crystal	symmetry	method	volume [Å³/atom]
La3ZnN3	P4/mmm	DFT-r2SCAN	18